{"formula": "amorphous Ga-Zn mixed oxide with a molar Ga-to-Zn ratio of 1:5", "case": "O atom (neighbours Ga at 1.83 Å (which has 4 O), Zn at 1.91 Å (2 O), Zn at 1.95 Å (4 O); 3.79 Å from the defect) at an O vacancy holding one H (charge 0; as H on metal; the missing O was bonded to 4 Zn; nearest metals Zn at 1.7 Å, Zn at 2.1 Å, Zn at 2.2 Å, Zn at 2.7 Å and Ga at 3.2 Å)", "xc": "r2SCAN meta-GGA", "remark": "not checked against measurements; a learned potential made the glass; it may ionize in a larger cell; this form is never the stable one in HSE06", "isotropic hyperfine interaction constant of the ¹⁷O nucleus [MHz]": -70.5, "¹⁷O hyperfine coupling Axx (smallest-magnitude principal value) [MHz]": -65.1, "¹⁷O hyperfine principal value (intermediate in magnitude) [MHz]": -65.5, "largest-magnitude principal value of the ¹⁷O hyperfine tensor [MHz]": -80.9}